Formula & Space group & System & Method & Workfunction [eV] \\
\hline
(110)-oriented Sc$_{8}$InS$_{4}$ surface & I4/m & - & r²SCAN & 3.52 \\
VNiB & Cmcm & (111) surface, no spin & r²SCAN & 4.88 \\